Simulation summary

Compound; Case; Functional; Remark; Result
hydroxylated rutile SnO2(110), with 4.7 terminal OH and 4.7 bridging OH per nm²; "reaction O-[C3H9Si]* + MoO2Cl2 → O-MoO2Cl* + [C3H9Si]Cl at a full inhibitor layer of (dimethylamino)trimethylsilane (bound by SiMe3(NMe2) + H* → SiC3H9* + C2H7N; 2.3 per nm²), 1.29 nm² cell"; HSE06-D3(BJ)//r2SCAN+rVV10; "not checked against measurements; an unconfirmed saddle; sensitive to the slab's thickness"; "apparent activation energy relative to the separated reactants 1.84 eV; energy barrier with respect to the adsorbed state 2.30 eV"
clean TiN(100) surface; "reaction [C6H9]* + RuO4 → [C6H9]O2RuO2* at a full inhibitor layer of 1-hexyne (bound by BuCCH → C6H9* + ½ H2; 5.6 per nm²), surface cell area 1.78 nm²"; r2SCAN+rVV10; "not checked against measurements; its electronic state is in doubt; other bonds change too; the top may be a constrained point on the way into the layer"; apparent activation energy relative to the separated reactants -0.69 eV
clean molybdenum (110) surface; "reaction MoF6 → MoF4* + F* + F* at a full inhibitor layer of butanethiol (bound by BuSH → C4H9S* + ½ H2; 5.9 per nm²), less one molecule per cell,, surface cell area 1.54 nm²"; r2SCAN+rVV10; "not checked against measurements; from a constrained structure, not a true saddle; the inhibitors move aside, over an unknown barrier"; apparent activation energy relative to the separated reactants -2.74 eV
OH-terminated monoclinic HfO2(-111) (2.3 terminal and 2.3 bridging OH nm⁻²); "reaction O-H* + Ru(EtCp)2 → O-Ru(EtCp)* + EtCpH (Ru(EtCp)2 = bis(ethylcyclopentadienyl)ruthenium) at a full inhibitor layer of (dimethylamino)trimethylsilane (bound by SiMe3(NMe2) + H* → SiC3H9* + C2H7N; 3.1 per nm²), surface cell area 1.31 nm²"; rev-vdW-DF2//r2SCAN+rVV10; "not checked against measurements; from a constrained structure, not a true saddle"; "apparent activation energy relative to the separated reactants 5.77 eV; ΔETS, inhibited minus uninhibited surface, each at its best site 4.66 eV"
clean, unfunctionalized surface of amorphous Al2O3; "reaction [C6H5N]H* + Ru(EtCp)2 → [C6H5N]Ru(EtCp)* + EtCpH (Ru(EtCp)2 = bis(ethylcyclopentadienyl)ruthenium) at a full inhibitor layer of aniline (bound by aniline → C6H6N* + H*; 2.7 per nm²), less one molecule per cell,, surface cell area 1.11 nm²"; HSE06-D3(BJ)//r2SCAN+rVV10; "not checked against measurements; one patch of a glass that a learned potential made"; "apparent activation energy relative to the separated reactants 2.57 eV; reaction energy from the separated reactants to the adsorbed products 1.33 eV; reaction energy to the fully separated products, referenced to the separated reactants 1.92 eV"
clean copper (111) surface; "reaction Ru(tmm)(CO)3 → Ru(CO)3* + tmm* (Ru(tmm)(CO)3 = tricarbonyl(trimethylenemethane)ruthenium) at a full inhibitor layer of octylphosphonic acid (bound by OctPO3H2 → PC8H18O3* + ½ H2; 5.4 per nm²), less one molecule per cell,, surface cell area 1.48 nm²"; r2SCAN+rVV10; "not checked against measurements; a surface atom is drawn up, over an unknown barrier; from a constrained structure, not a true saddle; its electronic state is in doubt; the inhibitors move aside, over an unknown barrier; the reference layer relaxed to a lower form"; "apparent activation energy relative to the separated reactants 3.54 eV; energy barrier with respect to the adsorbed state 3.90 eV; ΔETS, inhibited minus uninhibited surface, each at its best site 4.07 eV"
amorphous MoO3 slab with a surface OH density of 4.1 per nm², modeling the native oxide on molybdenum; "reaction Ru(EtCp)2 → C14H17Ru* + H* (by C-H scission, and then H2O leaves to the gas; Ru(EtCp)2 = bis(ethylcyclopentadienyl)ruthenium) at a full inhibitor layer of butanethiol (bound by BuSH + OH* → C4H9S* + H2O; 4.1 per nm²), less one molecule per cell,, surface cell area 1.46 nm²"; HSE06-D3(BJ)//r2SCAN+rVV10; "not checked against measurements; one patch of a glass that a learned potential made"; "apparent activation energy relative to the separated reactants 1.19 eV; energy barrier with respect to the adsorbed state 2.03 eV; ΔETS, inhibited minus uninhibited surface, each at its best site 1.20 eV"
non-crystalline Ta2O5 with 4.7 surface OH groups per square nanometer; "reaction O-H* + MoCl5 → O-MoCl4* + HCl at a full inhibitor layer of butanethiol (bound by BuSH + OH* → C4H9S* + H2O; 3.1 per nm²), less one molecule per cell,, surface cell area 1.27 nm²"; HSE06-D3(BJ)//r2SCAN+rVV10; "not checked against measurements; from a constrained structure, not a true saddle; one patch of a glass that a learned potential made; the products lie above the transition state; the slab has a lower form"; "apparent activation energy relative to the separated reactants -1.54 eV; ΔETS, inhibited minus uninhibited surface, each at its best site 0.92 eV"
non-crystalline SiO2 with 4.1 surface OH groups per square nanometer; "reaction O-[C5H10F3Si]* + MoO2Cl2 → O-MoOCl2(O[C5H10F3Si])* at a full inhibitor layer of (dimethylamino)dimethyl(3,3,3-trifluoropropyl)silane (bound by SiMe2(C2H4CF3)(NMe2) + H* → SiC5H10F3* + C2H7N; 2.1 per nm²), surface cell area 1.45 nm²"; ωB97M-V//r2SCAN+rVV10; "not checked against measurements; an unconfirmed saddle; one patch of a glass that a learned potential made; the slab has a lower form"; "apparent activation energy relative to the separated reactants 1.33 eV; energy barrier with respect to the adsorbed state 1.87 eV"
clean tungsten (110) surface; "reaction Hf(OtBu)4 → Hf(OtBu)3* + OtBu* (Hf(OtBu)4 = tetrakis(tert-butoxo)hafnium) at a full inhibitor layer of butanethiol (bound by BuSH → C4H9S* + ½ H2; 6.1 per nm²), surface cell area 1.48 nm²"; r2SCAN+rVV10; "not checked against measurements; a surface atom is drawn up, over an unknown barrier; from a constrained structure, not a true saddle"; "apparent activation energy relative to the separated reactants 9.51 eV; energy barrier with respect to the adsorbed state 10.13 eV; ΔETS, inhibited minus uninhibited surface, each at its best site 12.42 eV"
clean ruthenium (0001) surface; "reaction Hf(NMe2)4 → C8H23HfN4* + H* (by C-H scission; Hf(NMe2)4 = tetrakis(dimethylamido)hafnium) at a full inhibitor layer of butylsilane (bound by SiH3(nBu) → SiC4H10* + H2; 6.3 per nm²), less one molecule per cell,, surface cell area 1.57 nm²"; optB88-vdW//r2SCAN+rVV10; "not checked against measurements; a surface atom is drawn up, over an unknown barrier; from a constrained structure, not a true saddle; the reference layer relaxed to a lower form"; "apparent activation energy relative to the separated reactants 4.94 eV; energy barrier with respect to the adsorbed state 5.77 eV; ΔETS, inhibited minus uninhibited surface, each at its best site 7.66 eV"
Ru(0001) surface covered by disordered RuO2 with 3.8 OH/nm² (Ru native-oxide model); "reaction O-H* + Ru(tmm)(CO)3 → O-Ru(CO)3(tmm·H)* (Ru(tmm)(CO)3 = tricarbonyl(trimethylenemethane)ruthenium) at a full inhibitor layer of bis(dimethylamino)dimethylsilane (bound by SiMe2(NMe2)2 + H* → SiC4H12N* + C2H7N; 1.9 per nm²), less one molecule per cell,, surface cell area 1.57 nm²"; rev-vdW-DF2//r2SCAN+rVV10; "not checked against measurements; from a constrained structure, not a true saddle; its electronic state is in doubt; one patch of a glass that a learned potential made; the true top may be higher"; "apparent activation energy relative to the separated reactants 0.23 eV; ΔETS, inhibited minus uninhibited surface, each at its best site 0.13 eV"